Computed values

Formula & Space group & System & Functional & Remark & Surface energy γ [J/m2] & observed \\
\hline
Tl2LuSc5Te10 & C2/m & (10-1) surface & DFT (r2SCAN) & - & 0.35 & - \\
CuAl$_{2}$S$_{4}$ (311) surface & Fd-3m & - & DFT (r2SCAN) & - & 0.43 & - \\
zirconium silicate (310) surface & I4$_{1}$/amd & - & DFT (r2SCAN) & - & 1.30 & - \\
MgInS$_{2}$ (210) surface & Fd-3m & - & DFT (r2SCAN) & perhaps lowered by a distortion & 0.15 & - \\
Pd$_{7}$Zn$_{8}$ (110) surface & Immm & - & DFT (r2SCAN) & - & 1.30 & - \\
zirconium (10-14) surface & R-3m & - & r²SCAN+D4 & - & 1.77 & Zr (α (hcp), P63/mmc): mean surface energy 1.9 J/m² \\
vanadium monohydride (110) surface & Cccm & - & DFT (r2SCAN) & - & 1.57 & - \\
Mg$_{6}$Cd$_{2}$SeS$_{7}$ (110) surface & I4/mmm & - & DFT (r2SCAN) & - & 0.44 & - \\
Ca2GeSe4 & Pnma & (210) surface & DFT (r2SCAN) & - & 0.54 & - \\
Ti$_{3}$Mo$_{4}$C$_{7}$ (01-15) surface & R-3m & - & DFT (r2SCAN) & - & 2.94 & - \\
pyrite-type manganese disulfide (100) surface & - & - & DFT (r2SCAN) & - & 0.41 & - \\
In4GeTe5 & I4/m & (121) surface & r²SCAN+rVV10 & - & 0.40 & - \\
zirconium tungstate (11-1) surface & C2/c & - & DFT (r2SCAN) & - & 0.74 & - \\
NaAuGe$_{2}$Cl$_{6}$ (110) surface & Pa-3 & - & DFT (r2SCAN) & - & 0.13 & - \\
V$_{2}$Ni$_{2}$Ga$_{2}$Ge$_{7}$ (010) surface & Imm2 & non-spin-polarized & DFT (r2SCAN) & may be polar & 1.00 & - \\
Ca2Cu3Zn14 & R-3m & (0001) surface & DFT (r2SCAN) & - & 1.12 & - \\